First-principles data

Calculations on orthorhombic MnNiO<sub>6</sub>Pt<sub>2</sub> in No. 65 with r²SCAN+U yield a calculated band gap of 0.23 eV.